| Formula | Functional | Remark | per-path rate constant for interlayer hopping down the step at 25 °C [s⁻¹] | per-path rate constant for interlayer hopping down the step at 100 °C [s⁻¹] | per-path rate constant for interlayer hopping down the step at 250 °C [s⁻¹] | per-path rate constant for interlayer hopping down the step at 400 °C [s⁻¹] |
|---|---|---|---|---|---|---|
| single Cu adatom at a B-type step on Cu(111) with Sn in every other edge site | transition-state theory on RPBE with r2SCAN+rVV10's prefactor | the same calculation in r2SCAN+rVV10 missed its lab check on barriers; the adatom is metastable, as it's lower once it enters or rearranges the surface; the added element's arrangement is assumed | 7800 | 410000 | 3.7e+07 | 4.5e+08 |